| formula | space group | case | functional | density of states within about 0.2 eV of the Fermi energy [states/eV per atom] | spin polarization near EF [%] | largest atomic spin magnetic moment [μ_B] |
|---|---|---|---|---|---|---|
| IrCo3Ni2 (11-20) | P3m1 | 6.4 Å thick film | DFT (PBEsol) | 1.425 | -50.93 | 1.937 |